Calculated properties

Q: What does PET-OMat-S (machine-learned potential) give for TiCu4Al3 [P4/mmm] (remark: doubtful: it relaxed to a cell whose proportions differ from the given one's by over 8%)?
A: The lowest optical phonon at the zone centre (negative if imaginary) is 78.36 cm⁻¹.

Task: estimate the MACE-MPA-0 (machine-learned potential) result for CoLa2Sn [Pnma, no. 62].
Answer: lowest optical phonon at the zone centre (negative if imaginary) 36.28 cm⁻¹